Simulation summary

PBEsol predicts that the Fe(001) surface [Fm-3m, cubic] (15.4 Å thick) (remark: doubtful) has a surface formation energy of 3.8 J/m2. When Fe (Im-3m) is measured, the mean surface energy is 1.95 J/m².